When the conversion of adsorbed Ir(acac)3 into adsorbed Ir(CH3C(O)CC(CH3)O)(acac)2 plus adsorbed H on Ir(111) covered beforehand with 23.0 B per nm² (1.61 nm² cell, acac: acetylacetonate) is calculated with rev-vdW-DF2 (remark: this method missed its lab check on clean surfaces' barriers; the layer has a lower arrangement that the search missed; the barrier may be too high, as the path starts above the reactants' lowest state; the search may have missed a lower arrangement of the layer), the activation energy from the adsorbed reactant is 1.57 eV, the transition-state energy relative to the gas-phase reactant is -0.43 eV and the transition-state destabilisation relative to the clean surface, both energies referenced to the gas (positive = less stable) is 1.29 eV.

We ran optB88-vdW//rev-vdW-DF2 on the conversion of surface-bound Si2H6 to surface-bound SiH3SiH2 and one H adatom on Ru(0001) with acac preadsorbed at an areal density of 2.5 nm⁻² (1.59 nm² cell, acac: acetylacetonate) (remark: the same calculation in rev-vdW-DF2 missed its lab check on clean surfaces' barriers; an adsorbate has partly split; an adsorbed state may be short-lived; it may split as it lands) and found that its activation energy from the adsorbed reactant is 0.02 eV.